Calculated properties

1. SrCuSe2 [Cmcm]: PBEsol electronic density of states near the Fermi level (within about 0.2 eV) 0.144 states/eV per atom
2. tetragonal Y4AlBi5 [I4/m, No. 87], lattice fixed to that of Y4AlSb5: r²SCAN electronic density of states near the Fermi level (within about 0.2 eV) 0.307 states/eV per atom
3. cubic boron monoselenide [F-43m, No. 216]: MGGAC electronic density of states near the Fermi level (within about 0.2 eV) 0.769 states/eV per atom, mean Fermi velocity ⟨vF⟩ 6.810 10⁵ m/s
4. cubic Cr3Ge [Fm-3m, No. 225], biaxial ε∥ = -0.5%, (111) plane: TASK electronic density of states near the Fermi level (within about 0.2 eV) 0.712 states/eV per atom, mean Fermi velocity ⟨vF⟩ 2.978 10⁵ m/s, spin polarisation in the vicinity of the Fermi level -3.43 %, maximum site-projected spin moment 3.223 Bohr magnetons
5. rhombohedral FePt3Ni3 [R3m, No. 160]: PBEsol electronic density of states near the Fermi level (within about 0.2 eV) 1.275 states/eV per atom, spin polarisation in the vicinity of the Fermi level -56.37 %, maximum site-projected spin moment 2.777 Bohr magnetons
6. Cu3Au-type Pt3Sn, uniaxial strain ε = -2% along [111]: PBEsol electronic density of states near the Fermi level (within about 0.2 eV) 0.310 states/eV per atom, mean Fermi velocity ⟨vF⟩ 3.042 10⁵ m/s, ΔE vs. the undeformed cell 4.216 meV atom⁻¹, uniaxial tensile stress (negative in compression) -4.327 GPa
7. AgInSn [F-43m]: PBEsol+SOC electronic density of states near the Fermi level (within about 0.2 eV) 0.364 states/eV per atom, mean Fermi velocity ⟨vF⟩ 9.065 10⁵ m/s
8. rhombohedral Ba2PtCu [R3m, No. 160], biaxial ε∥ = -2.25%, (0001) plane: LDA electronic density of states near the Fermi level (within about 0.2 eV) 0.987 states/eV per atom, mean Fermi velocity ⟨vF⟩ 2.699 10⁵ m/s, ΔE vs. the undeformed cell 8.962 meV atom⁻¹, average in-plane stress (σxx + σyy)/2 (tensile > 0) -1.922 GPa
9. tetragonal CoNi4 [I4/m, No. 87], under +1.5% shear between [110] and [001]: r²SCAN electronic density of states near the Fermi level (within about 0.2 eV) 1.146 states/eV per atom, spin polarisation in the vicinity of the Fermi level -75.44 %, maximum site-projected spin moment 2.000 Bohr magnetons, ΔE vs. the undeformed cell 1.070 meV atom⁻¹, τ_shear 2.212 GPa
10. tetragonal TaPd6Zn [P4/mmm, No. 123]: r²SCAN electronic density of states near the Fermi level (within about 0.2 eV) 0.359 states/eV per atom
11. tetragonal Y2RePt3Si4 [P-4m2, No. 115], +4.5% equibiaxial strain in (001), other strain components zero: LDA electronic density of states near the Fermi level (within about 0.2 eV) 0.394 states/eV per atom
12. trigonal Pt2Al3 [P-3m1, No. 164], uniaxial strain ε = -2.4% along [0001]: rMS-RPBEl electronic density of states near the Fermi level (within about 0.2 eV) 0.183 states/eV per atom, uniaxial tensile stress (negative in compression) -7.193 GPa
13. Cs2AlF6 [P-3m1], at 15 GPa: LDA electronic density of states near the Fermi level (within about 0.2 eV) 0.872 states/eV per atom
14. YC [P63/mmc]: r²SCAN electronic density of states near the Fermi level (within about 0.2 eV) 1.007 states/eV per atom, mean Fermi velocity ⟨vF⟩ 3.024 10⁵ m/s, energy relative to the Cmcm phase 248.1 meV atom⁻¹
15. Pd2MnGa [Fm-3m]: TPSS electronic density of states near the Fermi level (within about 0.2 eV) 0.481 states/eV per atom, mean Fermi velocity ⟨vF⟩ 6.525 10⁵ m/s, spin polarisation in the vicinity of the Fermi level -20.47 %, maximum site-projected spin moment 3.855 Bohr magnetons
16. tetragonal Zr3Rh2Cu [P4/mmm, No. 123]: LDA electronic density of states near the Fermi level (within about 0.2 eV) 0.818 states/eV per atom
17. MoW6 [C2/m], at 6 GPa: r²SCAN electronic density of states near the Fermi level (within about 0.2 eV) 0.418 states/eV per atom
18. hexagonal HfRuGe [P-6m2, No. 187], lattice fixed to that of NbRuGe: LDA electronic density of states near the Fermi level (within about 0.2 eV) 0.732 states/eV per atom, mean Fermi velocity ⟨vF⟩ 4.488 10⁵ m/s
19. orthorhombic Hf3W [Immm, No. 71], lattice fixed to that of Ta3W: MN15-L electronic density of states near the Fermi level (within about 0.2 eV) 1.005 states/eV per atom, mean Fermi velocity ⟨vF⟩ 4.226 10⁵ m/s
20. tetragonal Y3Si2C2 [I4/mmm, No. 139], lattice fixed to that of U3Si2C2: PBEsol electronic density of states near the Fermi level (within about 0.2 eV) 0.514 states/eV per atom
21. Nb2Ti3V4 [P-3m1]: LDA electronic density of states near the Fermi level (within about 0.2 eV) 1.258 states/eV per atom
22. trigonal MoVGaC [P-3m1, No. 164]: PBEsol electronic density of states near the Fermi level (within about 0.2 eV) 0.492 states/eV per atom, Voigt–Reuss–Hill shear modulus 115.5 GPa, aggregate Young's modulus Y (VRH) 289.4 GPa, stiffness matrix element C11 316.7 GPa, stiffness matrix element C12 80.18 GPa, stiffness matrix element C13 164.7 GPa
23. tetragonal TiCuSiP [P4/nmm, No. 129], lattice fixed to that of ZrCuSiP: GAM electronic density of states near the Fermi level (within about 0.2 eV) 0.321 states/eV per atom
24. cubic TaNi3 [Pm-3m, No. 221], lattice fixed to that of TaRh3: PBEsol electronic density of states near the Fermi level (within about 0.2 eV) 1.999 states/eV per atom, mean Fermi velocity ⟨vF⟩ 1.123 10⁵ m/s, spin polarisation in the vicinity of the Fermi level 25.09 %, stiffness matrix element C11 111.0 GPa, stiffness matrix element C12 92.17 GPa, stiffness matrix element C44 -9.29 GPa